Simulation summary

Crystal  Space group  System  Method  Remark  Result
wurtzite AlN  P63mc  Sc on Al's site next to interstitial N, in its lowest form at each charge  DD-r2SCAN  not checked against measurements  lowest eigenvalue of the elastic dipole tensor in charge state +1, with the Fermi level at the VBM (positive for lattice expansion) 20.6 eV; intermediate principal value of the elastic dipole tensor (positive = expansive) for charge state +1, Fermi level at the VBM 20.7 eV; largest elastic dipole eigenvalue at charge +1, Fermi energy at the valence-band maximum (positive if the lattice expands) 31.9 eV
perovskite SrTiO3 with 1 Ba for Sr and 1 Zr for Ti in 8 formula units  -  one quasi-random cell, stress-free, space group R3  DFT-PBEsol  not checked against measurements  frequency of the lowest optical mode at Γ in the 40-atom cell without LO-TO splitting 72 1/cm; highest optical phonon frequency at q = 0 (40-atom cell, no non-analytical correction) 821 1/cm
reaction Ni(CH2CHCH2)(Cp)* → Ni(cyclo[CCHCHCHCH])(CH2CHCH2)* + H* on Al/Ni-terminated NiAl(110) precovered with 2.1 CH3CH(CH2)CH3 per nm²  -  supercell area of 0.94 nm²  harmonic transition-state theory on optB88-vdW//rev-vdW-DF2  the same calculation in rev-vdW-DF2 missed its lab check on clean surfaces' barriers; may be too fast, as any rise to the separated fragments isn't counted  base-10 logarithm of the forward reaction rate constant in s⁻¹ at 200 °C 2.2; base-10 logarithm of the forward reaction rate constant in s⁻¹ at 300 °C 4.0; base-10 logarithm of the forward reaction rate constant in s⁻¹ at 400 °C 5.3; log10 of the probability of reaction per impinging gas molecule at 300 °C, provided the layer does not block it -5.7
tin diffusion in bulk face-centered cubic iridium  -  -  DFT-r2SCAN  this method missed its lab check  Arrhenius activation energy for diffusion, including any point-defect formation term 3.88 eV
MgZnO₂, Pmc2₁ phase, with 6.25% of Zn replaced by Ta (1.3 × 10^21 cm^-3)  -  ordered alloy host, neutral dopants in a periodic supercell, lattice fixed at undoped r2SCAN values, C_s site, without spin-orbit coupling  HSE06 on r2SCAN geometries  not checked against measurements; another form is close in energy, and other methods may prefer it; its carriers are neither clearly free nor bound  centroid of the lowest Ta d-derived conduction-band level above the VBM 5.56 eV; E_d,min − E_V for the lowest Ta d level in the conduction band 5.39 eV; lowest Ta d conduction-band resonance, upper edge above the VBM 5.86 eV; percent occupancy of the lowest Ta d resonant level in the conduction band 0.0 %; tantalum share of the lowest Ta d band in the conduction band 67 %
carbon interstitial near the interface of nitrided SiO₂ on polar 4H-SiC surfaces  -  0.4 Å into the 4H-SiC from interface 1, the Si face, (0001), of 4H-SiC against nitrided SiO2, bonded to 4 Si at charge +2, bonded to 4 Si at charge -2  DFT-HSE06  one site in one model; the defect moves or rebonds away from this site; a charge may be bound only by the small cell; its depth differs with its charge  net spin moment of the cell at charge +2 0.00 μ_B; minimum bond length at the C atom (C–Si bond), charge state +2 1.848 Å; IAO-based partial atomic charge on C at total charge +2 -1.04 e
hexagonal La₂O₃  P-3m1, #164  germanium-for-lanthanum substitution complexed with hydrogen at an interstitial site, charge +1, spin 1/2, about Cs symmetry, nucleus: O with 1 Ge at 1.93 Å and 3 La at 2.53 to 2.58 Å, 1.93 Å from the atom with the most spin, mean of 2 alike  DFT-HSE06  this charge is never the stable one  integrated p spin density inside the atomic PAW sphere 0.109 electrons
reaction Ru(MeCp)2* → Ru(MeCp)* + (MeCp)* on Ru(0001) precovered with 7.5 CO per nm²  -  supercell area of 1.59 nm²  RPBE//rev-vdW-DF2  the clean surface was searched harder than the layer; the clean surface's value is doubtful  change in transition-state energy from the clean surface, with both energies relative to the gas 1.12 eV
reaction Cu(hfac)2* → Cu(CF3C(O)CC(CF3)O)(hfac)* + H* on Al-terminated θ-CuAl2(001) precovered with 1.6 CH3CH(CH2)CH3 per nm²  -  1.83 nm² cell, hfac: hexafluoroacetylacetonate  rev-vdW-DF2  this method missed its lab check on clean surfaces' barriers; the layer has a lower arrangement that the search missed; the surface itself rearranges; the layer rearranges into a lower form than its reference  transition-state energy relative to the gas-phase reactant -3.78 eV; change in transition-state energy from the clean surface, with both energies relative to the gas 0.14 eV
a-InGaZnO₄ (6.9 OH/nm²)  -  band of the bend of OH bonded to Ga (one mode per cell) at the reacting site after the step O-Si(SiCl3)Cl2* + H2O → O-Si(SiCl3)Cl(OH)* + HCl (earlier: Si2Cl6 binds at O-H and loses Cl as HCl; SiCl3 = trichlorosilyl), 1.2 nm² surface cell  DFT-PBEsol  such values missed their lab check in r2SCAN+rVV10; one small patch, and a learned potential made the glass; another conformer than in r2SCAN+rVV10; the product may have lower forms  harmonic frequency 824 1/cm
a-In–Ga–Zn–O with cation ratio In:Ga:Zn = 1:4:1  -  O atom (bonded to 2 In and 2 Ga at 1.89 to 2.55 Å), undefected host, quenched structure no. 3  DFT-r2SCAN  such values missed their lab check; a learned potential made the glass  ¹⁷O C_Q -3.23 MHz; asymmetry η_Q of the quadrupole coupling tensor 0.44
cyclo[C(CH₂)CHCHCHCH] ring on Si-terminated ZrSi₂(021) with lattice constants c < a < b  -  -  rev-vdW-DF2  -  change in zero-point vibrational energy (ZPVE) upon adsorption 0 eV; net charge of the adsorbed species by Bader analysis -1.25 e; adsorption-induced work function change at a coverage of one adsorbate per 0.92 nm² -0.68 eV; largest harmonic frequency of the adsorbed species 3132 1/cm
3C-SiC  -  yttrium-for-silicon substitution, neutral charge state with 1 unpaired electron  r2SCAN + T-matrix and Boltzmann transport  this method missed its lab check; leaves out scattering by the defect's spin or reorientation; may not be converged in the phonon mesh; rough, as it's largely extrapolated to long waves  phonon thermal conductivity at room temperature and a defect density of 1 × 10²¹ cm⁻³ 60.2 W/(m·K)
monoclinic Ga₂O₃  -  carbon-for-oxygen substitution complexed with an oxygen vacancy, at O sites with 3 Ga neighbors (average 1.91 Å) and 4 Ga neighbors (average 2.01 Å), spin moment 0 μB in the 0 charge state and 1 μB in the -1 charge state  DFT-r2SCAN  one charge is never the lowest (negative U); such energies were too low in their lab check  vertical optical transition energy for electron ionization at q = -1 1.67 eV
XeF₂ on hydroxylated bixbyite In₂O₃(111) with 3.4 bridging OH per nm²  -  0.56 intact molecules per nm²  r2SCAN+rVV10  at best metastable, as a reacted form is lower in r2SCAN+rVV10  net charge of the adsorbed species by Bader partitioning -0.04 e; adsorption-induced vacuum level shift 0.03 eV
amorphous In-Ga-Zn oxide (In:Ga:Zn = 1:1:4)  -  O atom (bonded to 2 In and 2 Zn; 2.93 Å from the defect) at interstitial H (charge +1; as a hydroxyl; nearest metals Zn at 2.4 Å, In at 2.5 Å, Zn at 2.5 Å, In at 2.6 Å and Zn at 2.7 Å)  LAK on r2SCAN geometries  such values missed their lab check; a learned potential made the glass; includes a lasting rearrangement of the glass  ¹⁷O C_Q -2.74 MHz
a-In–Ga–Zn–O with cation ratio In:Ga:Zn = 4:2:3  -  O vacancy holding one H (charge 0; with one electron trapped on metals)  HSE06 on r2SCAN geometries  not checked against measurements; a learned potential made the glass; such forms are almost never the stable ones; most sites may ionize in a larger cell; some sites have a separate and much higher structure than the next lower charge's  total In, Ga and H hyperfine broadening of the ESR signal (1σ), average of 12 sites 318.6 mT; total In, Ga and H hyperfine broadening of the ESR signal (1σ), lowest of 12 sites 47.4 mT; rms width of the whole ESR spectrum from In, Ga and H hyperfine splittings (largest of 12 sites) 706.0 mT; 1σ spread among 12 sites in the standard deviation of the whole electron spin resonance pattern due to indium, gallium and hydrogen hyperfine splittings 214.7 mT
hydroxylated rutile-phase SnO₂(110) bearing 4.7 terminal and 4.7 bridging OH groups per nm²  -  reaction O-H* + O-Sn(OH)3* → (O)2Sn(OH)2* + H2O (condensation; following O-H* + SnCl4 → O-SnCl3* + HCl and then O-SnCl3* + H2O → O-SnCl2(OH)* + HCl and then O-SnCl2(OH)* + H2O → O-SnCl(OH)2* + HCl and then O-SnCl(OH)2* + H2O → O-Sn(OH)3* + HCl; the grafted Sn is bonded to one O and one OH of the surface), 1.29 nm² supercell  RPBE//r2SCAN+rVV10  not checked against measurements; sensitive to the slab's thickness  reaction barrier 0.00 eV; energetic span of the reaction path, desorption included (largest rise from any state to a later one) 0.58 eV
the third transition state in the aqueous cleavage of the Si-As bond of SiF3-AsH2 (a cluster model of arsenic-doped silicon) by OH⁻  -  3 further explicit waters, etchant at 1 mol/L, associative path; at this point: H transfer  B3LYP-D4/C-PCM  -  Si–As_LG distance (LG: leaving group) 4.249 Å; unsigned wavenumber of the imaginary mode 335 1/cm
layered hexagonal phase of Al₀.₇₅Sc₀.₂₅N containing calcium at 2.08% and silicon at 2.08% of the cation sites, constrained to stay flat  -  fully relaxed Al₃₄Sc₁₂SiCaN₄₈ supercell, one special quasi-random structure  HSE06 on r2SCAN+rVV10 geometries  this method missed its lab check  computed electronic band gap (counting any defect levels) 3.15 eV
bare TiN (100) substrate  -  C atom (in C2H6N; bonded to 3 H and N; one of 2 alike) of the adsorbed product of the step SiH(NMe2)3 → SiH(NMe2)2* + NMe2*, surface coverage 0.86 nm⁻²  r2SCAN+rVV10  the program warned about the relaxation's electronic state; the product may have lower forms  min. C-H bond distance 1.10 Å; longest C-H bond distance 1.11 Å; length of the C–N bond 1.44 Å; vertical distance above the highest heavy atom of the adsorbate-free surface 2.9 Å
RuO₂  P4₂/mnm, #136  C trapped at a vacancy of Ru  RPBE on rescaled r2SCAN geometries  not checked against measurements; run without spin, though r2SCAN would give the crystal moments  log₁₀ c_v for 50% C trapping at 100 °C (c_v in vacancies per host atom) -50.0; log₁₀ c_v for 50% C trapping at 400 °C (c_v in vacancies per host atom) -27.8; log₁₀ c_v for 50% C trapping at 800 °C (c_v in vacancies per host atom) -17.6
argutite (GeO₂)  -  palladium-for-germanium substitution, lowest formation energy configuration for each q  DFT-r2SCAN  not checked against measurements  E(0/-1) - E_VBM 2.23 eV; dε(0/-1)/dP, referenced to the VBM 35 meV/GPa; shift per unit pressure of the (0/-1) trap depth measured from the conduction band edge, E_C − E_T 17 meV/GPa
reaction MoO2(acac)2(g) + 4 HCOOH(g) → Mo(s) + 11 HCHO(g) + 3 CO(g)  -  acac: acetylacetonate  RPBE//rev-vdW-DF2  this method missed its lab check, putting depositions too far uphill  reaction energy from total electronic energies 13.41 eV; reaction free energy at 200 °C with each gas at 1 bar 5.39 eV; reaction free energy at 300 °C with each gas at 1 bar 3.96 eV; reaction free energy at 400 °C with each gas at 1 bar 2.54 eV